First-principles data

## a-MgSiO3, reaction Mg-O + NH3 → Mg-NH2 + H-O of one molecule with one Mg-O bond, at one 2.19 Å bond picked as typical, with the attacked Mg bonded to 6 O, and the leaving O to 1 Si and 3 Mg at angles of 90°, 90° and 99° to the bond, with the molecule beside it, before it reacts
r2SCAN+rVV10 results
remark: a learned potential made the glass; other bonds change too
distance between the attacked Mg and the leaving O: 2.21 Å
internuclear distance r between the attacked magnesium and the nitrogen of the attacking molecule: 3.51 Å
separation between the incoming molecule's N and the transferred H: 1.02 Å
distance between the leaving-group oxygen and the transferring hydrogen: 4.15 Å